Fe4NdB (space group P6/mmm, No. 191) by r2SCAN meta-GGA -> minimum site-exchange energy of two unlike atoms 1.95 eV
FeYSi (space group P4/nmm, No. 129), elements: metals by r2SCAN meta-GGA -> minimum site-exchange energy of two unlike atoms 1.75 eV
BaPtAl (space group P4/nmm), elements: metals by r2SCAN meta-GGA -> minimum site-exchange energy of two unlike atoms 2.32 eV
PbPoO3 (space group P2_1/c, No. 14), elements: metals by r2SCAN meta-GGA -> minimum site-exchange energy of two unlike atoms 0.48 eV
CsCl-type CoTi, elements: metals by r2SCAN meta-GGA -> minimum site-exchange energy of two unlike atoms 2.43 eV
C49 zirconium disilicide, elements: metals by r2SCAN meta-GGA -> minimum site-exchange energy of two unlike atoms 3.82 eV
MgWN2 (space group R3m), elements: metals by r2SCAN meta-GGA -> minimum site-exchange energy of two unlike atoms 4.84 eV
ZrFe4P2 (space group P42/mnm) by r2SCAN meta-GGA -> minimum site-exchange energy of two unlike atoms 4.01 eV
Be7ScY (space group R-3m, No. 166), elements: metals by r2SCAN meta-GGA -> minimum site-exchange energy of two unlike atoms 0.44 eV
Mg38GeO40 (space group P1, No. 1), elements: metals by HSE06 hybrid DFT -> minimum site-exchange energy of two unlike atoms 0.07 eV
HfAgKTe2S (space group Pnma, No. 62), elements: metals by r2SCAN meta-GGA -> minimum site-exchange energy of two unlike atoms 1.61 eV
CdPoO3 (space group R-3, No. 148), elements: metals by r2SCAN meta-GGA -> minimum site-exchange energy of two unlike atoms -0.05 eV
Ni16Co13 (space group I-43m, No. 217) by r2SCAN meta-GGA -> minimum site-exchange energy of two unlike atoms -0.04 eV
BeGdGe (space group P6_3/mmc, No. 194), elements: metals by r2SCAN meta-GGA -> minimum site-exchange energy of two unlike atoms 1.40 eV
YScSb (space group P4/nmm), elements: metals by r2SCAN meta-GGA -> minimum site-exchange energy of two unlike atoms 0.70 eV
Bi2Mn2Ba (space group I4/mmm, No. 139), elements: metals by r²SCAN+rVV10 (remark: another defect is cheaper) -> minimum site-exchange energy of two unlike atoms 3.79 eV